First-principles data

AuV2S4(110) surface (No. 44), d_slab = 12.3 Å / r2SCAN+SOC / electron affinity: 4.82 eV
ZnSr2NP (No. 11) / mBEEF / average volume per atom: 22.1 Å³/atom
In8As5Sb3 (No. 6), Ga substituting for In (site 8 of 8), sublattice concentration 1/16 / HSE06 hybrid DFT / energy of substitution: 0.02 eV
AuRh3La2Sb4 (No. 21), Zr substituting for La, sublattice concentration 1/6 / GGA-PBEsol / density of states N(E) averaged over approximately E_F ± 0.4 eV: 0.449 states/eV per atom
Al3Cu7 (No. 12) / DFT-LDA / density of states N(E) averaged over approximately E_F ± 0.2 eV: 0.259 states/eV per atom
In6Mg5Sr(010) surface (No. 65), d_slab = 21.2 Å / vdW-DF3-opt2 / electron work function: 3.93 eV
AuAg2GeSe4 (I-4), neutral Ag-on-Ge antisite, 32-atom cell, from the pure elements / GGA-PBEsol / formation enthalpy: 1.60 eV
GaAlCu2Ag2Ti2 (No. 115) / GGA-PBEsol / theoretical band gap: 0.00 eV